Compound & Symmetry & Case & Theory & Result \\
\hline
ZnTe & F-43m, #216 & S substituting for Te at the Te core of a 30° Shockley partial, Burgers vector 1/6⟨112⟩ on the (111) glide plane, line ∥ ⟨110⟩, lowest core energy found, defect spacing 17.3 Å along the line & r2SCAN & shortest interatomic distance to S at the core in charge state 0 2.29 Å; Löwdin charge on S at the dislocation core in charge state 0 -1.06 e; separation between the most favourable binding site and the centre of the dislocation core in charge state 0 2.1 Å; percentage excess in Voronoi volume, in the pristine core, at its preferred site in charge state 0 8.0 % \\
Ru & P63/mmc, #194 & S substituting for Ru at the basal ⟨a⟩ edge dislocation, 1/3⟨11-20⟩(0001) slip system, line direction ξ = ⟨1-100⟩, 1 defect per 9.3 Å of line length & PBEsol & nearest-neighbor distance of S in the bulk 2.36 Å; q_Löwdin(S), bulk -0.01 e \\
ZnS & F-43m, #216 & S_Zn at the S core of the 30° Shockley partial dislocation, Burgers vector 1/6⟨112⟩, line along ⟨110⟩, glide plane (111), core structure: glide set, unreconstructed, one defect per 15.2 Å of line & r2SCAN & shortest interatomic distance from S in the bulk crystal (charge state 0) 2.34 Å; Löwdin atomic charge on S in the bulk (q = 0) 0.07 e; relaxation volume Ω_rel in the bulk for charge state 0 9.3 Å3 \\